Calculated properties

Crystal  Symmetry  Functional  Atomic volume [Å³ per atom]
Pd5AuBi2  I4/mmm  PET-OMAD-S (machine-learned potential)  17